Simulation summary

* fcc Rh Σ9 (221)[1-10] symmetrical tilt grain boundary containing W, replacing Rh, 4.62 solute atoms per nm²: PBEsol + Landauer transport (remark: the same calculation in r2SCAN missed its lab check on pure metals' clean boundaries; may not be converged) solute contribution to the specific grain boundary resistance 0.214 fΩ m², AR 0.622 fΩ m², average electron reflection coefficient 58.2 %, ballistic Landauer conductance per unit area 0.9367 ×10¹⁵ S/m²
* sinoite (Si2N2O), F–F defect pair (F_{O}–F_{O}), charge -1, spin 1/2, about Cs symmetry, nucleus: O with 2 Si at 1.63 to 1.64 Å, 3.86 Å from the atom with the most spin, mean of 2 alike: DD-PBE0 on HSE06 geometries (remark: this charge is never the stable one) a_iso(¹⁷O) -4.27 MHz, ¹⁷O anisotropic HFCC A_aniso (A∥ = A_iso + 2A_aniso) -0.26 MHz, electric quadrupole interaction constant eQV_zz/h of O-17 -5.63 MHz, atomic spin population (Voronoi partitioning) 0.002 electrons
* non-crystalline In-Zn oxide of metal composition In:Zn = 2:1, O atom (bonded to 3 In and 1 Zn; 3.61 Å from the defect) at interstitial H (charge -1; as H on metal; nearest metals In at 1.9 Å, In at 1.9 Å, In at 2.5 Å, In at 3.1 Å and In at 3.4 Å): HSE06 on r²SCAN geometries (remark: such values missed their lab check; a learned potential made the glass; the structure isn't a minimum in HSE06; usually not the lowest form at this charge; includes a lasting rearrangement of the glass) ¹⁷O quadrupolar coupling constant C_Q -2.91 MHz
* 2H-AlN, Zn–Ge defect pair (Zn_{Al}–Ge_{Al}), charge +1, spin 1/2, about C1 symmetry, nucleus: Al with 4 N at 1.86 to 1.90 Å, 1.9 Å from the atom with the most spin: HSE06 (remark: the isotropic part lacks core polarization) isotropic component of the aluminum-27 hyperfine interaction -25.0 MHz, ²⁷Al dipolar hyperfine coupling b (A_∥ = a_iso + 2b) 1.18 MHz
* rhombohedral Bi2Te3 in R-3m, #166, Sc on the Bi site, using elemental reference phases for the atomic chemical potentials: HSE06 (remark: a hybrid suits this metal reservoir poorly; not checked against measurements) formation energy ΔE_f with the Fermi level at the center of the bandgap -2.92 eV, favoured charge state with the Fermi energy at the middle of the band gap 0.00 e, defect formation energy at the valence band maximum (q = 0) -2.92 eV
* a-InGaZnO (In:Ga:Zn = 2:1:2), In atom (with a share of the trapped electrons; neighbours O at 2.16, 2.25, 2.28 and 2.31 Å; nearest metal Zn at 3.08 Å; 3.91 Å from the defect) at interstitial H (charge -1; as a hydroxyl; nearest metals In at 2.6 Å, In at 2.7 Å, Ga at 2.7 Å, In at 2.8 Å and In at 3.0 Å): HSE06 ΔSCF on r²SCAN geometries (remark: not checked against measurements; a learned potential made the glass; it may ionize in a larger cell; metals trap two of the electrons, and in HSE06 such forms are almost never as stable as charge +1; includes a lasting rearrangement of the glass; without the cell's charged background, about 0.2 eV higher per unit of positive charge) In 3d chemical shift in binding energy, referenced to the average of all In sites in the defect-free film -0.89 eV
* clean α-Al2O3(1-102), Cl atom (bonded to Al of the surface) of reacted SiMe3Cl (split into C3H9Si (on O) and Cl (on Al)), 0.82 nm⁻² coverage: PBEsol ΔSCF on r²SCAN+rVV10 geometries (remark: not checked against measurements; other products may be lower) Cl 2p3/2 XPS chemical shift from Cl bound to Si in gas-phase chlorotrimethylsilane (TMSCl) -2.22 eV
* β-Si3N4, Ta in an interstitial position, overall spin moment 2 μB when the defect charge is +1, 1 μB when it is 0: HISS + one-dimensional multiphonon theory with HSE06 coupling (remark: other routes probably dominate; such values missed their lab check badly, and real capture can be far faster) direct multiphonon electron capture cross-section at room temperature, charge state +1 5.8e-24 cm²
* beta-Ga2O3, Zn–Ca defect pair (Zn_{Ga}–Ca_{Ga}), energetically preferred configuration in each charge state: DD-r²SCAN (remark: the pair may not be bound; not checked against measurements) P_min (q = -2, E_F at VBM), lowest principal value of the elastic dipole tensor P_ij (P > 0 for expansion) 16.9 eV, intermediate principal value of the elastic dipole tensor (positive = expansive) for charge state -2, Fermi level at the VBM 19.3 eV, most positive principal value of the elastic dipole tensor for charge state -2, Fermi level pinned at the VBM (positive for an expansive defect) 23.3 eV
* Ta self-diffusion along the Σ7 (321)[-111] symmetric tilt grain boundary in bcc Ta: PBEsol (remark: the same calculation in r2SCAN missed its lab check) Ta monovacancy formation energy 1.39 eV
* initially bare 4H-SiC(11-20) after adsorption of 7.5 S per nm², removal of one surface atom as SiS(g), 1.07 nm² surface cell: HSE06//r²SCAN+rVV10 (remark: not checked against measurements; an upper bound) removal energy at the easiest site found, with any ligands taken from the surface 5.45 eV
* the reaction Ti(N(CH3)2)2Cl2* → Ti(N(CH3)2)2Cl* + Cl* on Al-terminated Al3Ti(110) precovered with 8.6 C per nm², 1.4 nm² cell: harmonic transition-state theory on r²SCAN+rVV10//rev-vdW-DF2 (remark: the same calculation in rev-vdW-DF2 missed its lab check on clean surfaces' barriers; the layer has a lower arrangement that the search missed; the barrier may be too high, as the path starts above the reactants' lowest state; the surface itself rearranges; counts from the reactant's rearranged layer; may include a further rebuilding of the surface; the barrier may be too low, as DFT didn't follow the whole path) log₁₀ of the reaction probability per gas-surface collision at 300 °C, without blocking by the layer 0.0
* HCl_ads + O_ads -> OH_ads + Cl_ads on RuAl(110) (mixed Al/Ru-terminated): rev-vdW-DF2 Cl–H distance in the transition state, breaking bond 1.30 Å, H-O bond length in the transition state (forming bond) 2.92 Å, imaginary frequency of the transition state (magnitude, rigid slab) 72 cm⁻¹, net Bader charge on the adsorbate in the activated complex -1.17 e, ZPVE correction to the forward barrier height 0.00 eV
* amorphous In-Zn oxide (In:Zn = 1:2), O atom (neighbours Zn at 1.95 Å (which has 5 O), Zn at 1.95 Å (4 O), Zn at 2.01 Å (5 O), In at 2.11 Å (5 O); 3.52 Å from the defect) at an O vacancy holding one H (charge +1; as H on metal; the missing O was bonded to 1 In and 3 Zn; nearest metals Zn at 1.7 Å, Zn at 2.0 Å, Zn at 2.3 Å, In at 2.8 Å and In at 3.1 Å): LAK on r²SCAN geometries (remark: such values missed their lab check; a learned potential made the glass; includes a lasting rearrangement of the glass) ¹⁷O quadrupolar coupling constant C_Q -2.21 MHz, asymmetry parameter η of the electric field gradient tensor 0.81
* rutile SnO2, Ga–Al defect pair (Ga_{Sn}–Al_{Sn}), charge -1, spin 1/2, about Cs symmetry, nucleus: Ga with 6 O at 1.95 to 2.23 Å, part of the defect, 2.23 Å from the atom with the most spin: HSE06 ⁶⁹Ga quadrupole coupling constant 15.0 MHz, η_Q 0.62, atomic spin population (Voronoi partitioning) -0.006 electrons, atomic s spin population ρ_s (PAW sphere) -0.002 electrons, spin-up minus spin-down p occupation in the atom's PAW sphere -0.004 electrons, d-projected spin magnetization within the atom's PAW sphere -0.001 electrons
* Hf0.5Zr0.5O2:Sc (Pca2₁, 12.5% cation-site substitution, 3.12% of O sites vacant for charge balance), (001) film biaxially strained by 0%, one Hf14Zr14Sc4O62 SQS, P reversal in 32 f.u., lowest path found, path unconstrained: r²SCAN+rVV10 (remark: not checked against measurements) energy barrier for polarization reversal 23.0 meV per formula unit
* amorphous In-Zn oxide (In:Zn = 1:3), Zn atom (bonded to 4 O; 3.42 Å from the defect) at an O vacancy holding one H (charge -1; as H on metal; the missing O was bonded to 2 In and 2 Zn; nearest metals Zn at 1.9 Å, In at 1.9 Å, Zn at 2.1 Å, In at 2.4 Å and Zn at 2.7 Å): r2SCAN (remark: such values missed their lab check; a learned potential made the glass; it may ionize in a larger cell; metals trap two of the electrons, and in HSE06 such forms are almost never as stable as charge +1) zinc-67 quadrupolar coupling C_Q 16.7 MHz, asymmetry parameter η of the electric field gradient tensor 0.60
* non-crystalline SiO2 with 4.1 F atoms per square nanometre, etch step (*O)SiF3 + Cl2(g) → *OCl + SiClF3(g) (Cl2 breaking the last Si-O back bond; once the site has reacted with 2 HF), initial first coordination shell of one Si: F at 1.56, 1.57, 1.57 Å and O at 1.60 Å, in-plane cell area 1.45 nm²: rev-vdW-DF2//r²SCAN+rVV10 (remark: not checked against measurements; one patch of a glass that a learned potential made; one site of one small amorphous model; the surface is metastable, as it has a lower form) adsorption energy before reaction (negative if bound) -0.17 eV, reaction energy from the separated reactants to the separated products 1.64 eV, reaction energy from the separated reactants to the separated products, at the best site found 1.27 eV, reaction energy before product desorption, relative to the separated reactants 1.44 eV
* HfZrO4 in Pc, La on Zr's site next to Y on Hf's site, polar orthorhombic phase, Hf and Zr in alternate (001) planes, charge -1, spin 1/2, about C1 symmetry, nucleus: La with 8 O at 2.27 to 2.84 Å, part of the defect, 2.33 Å from the atom with the most spin: DD-PBE0 on HSE06 geometries (remark: this charge is never the stable one; the isotropic part lacks core polarization) A_iso(¹³⁹La) 100 MHz, ¹³⁹La dipolar hyperfine term A_dip (A∥ = A_iso + 2A_dip) 49.6 MHz
* reaction of WO(OH)Cl3 with H2O to form WO(OH)2Cl2 and HCl in the gas phase: PW6B95-D3(BJ)//ωB97X-D3(BJ) (remark: the same calculation in ωB97M-V missed its lab check on transition metals' reaction enthalpies) reaction enthalpy ΔH_r (298 K) -2.9 kJ/mol
* bimolecular gas-phase exchange SiH2(OCH3)2 + AlH3 → SiH3OCH3 + AlH2(CH3O): ωB97M-V//ωB97X-D3(BJ) (remark: not checked against measurements) reaction enthalpy ΔH_r (298 K) -23.1 kJ/mol, ΔG_rxn (100 °C, 1 bar) -32.9 kJ/mol, ΔG_rxn (200 °C, 1 bar) -36.1 kJ/mol, ΔG_rxn (300 °C, 1 bar) -39.5 kJ/mol, ΔG_rxn (400 °C, 1 bar) -42.9 kJ/mol
* GaN in P6_3mc, #186, interstitial hydrogen at an undissociated basal-plane screw dislocation, Burgers vector 1/3⟨11-20⟩, line along ⟨11-20⟩, core structure: shuffle set, in the middle of a six-membered ring, one defect per 12.7 Å of line: HSE06 on r²SCAN geometries (remark: the same calculation in r2SCAN missed its lab check in Si) defect–dislocation interaction energy at defect charge q = +1, with attraction counted as positive 1.58 eV, defect–dislocation interaction energy at defect charge q = -1, with attraction counted as positive 2.27 eV
* aminated m-HfO2(001) with 3.8 bridging NH2/nm² and 3.8 bridging OH/nm², surface N atom (bonded to 3 H and Hf; 1.0 Å above the adsorbate-free surface's top heavy atom) beside reacted HF (split into F (on Hf) and H (on N)), 0.95 nm⁻² coverage: r²SCAN on r²SCAN+rVV10 geometries (remark: the surface is metastable, as it has a lower form; other products may be lower) ground-state Bader charge of N -1.27 e, Bader charge of N with the core hole (hole charge included) -1.33 e
* bilayer of BiTeI (Te-Bi-I from the bottom) midway between AbC AcB and AbC BaC stacking, site letters run upward through the stack, cations lowercase and anions uppercase: rev-vdW-DF2 (remark: not checked against measurements; sensitive to the choice of valence shells) E_tot − E_tot(AbC AcB stacking) 19.78 meV per unit cell, interlayer gap Δz between the interfacial atomic planes 3.355 Å